DFT results

EAM (force field) run on TiFe2Al (space group P4/mmm), -2.25% biaxial strain in the (100) plane finished: energy difference ΔE with respect to the unstrained lattice = 3.328 meV per atom, direction-averaged in-plane stress σ_ip (positive for tension) = -1.454 GPa
r2SCAN run on Y2WMoGe2C (space group Cm), uniaxially strained by +1.5% along [001] finished: energy difference ΔE with respect to the unstrained lattice = 1.875 meV per atom, σ (uniaxial, tension positive) = 2.298 GPa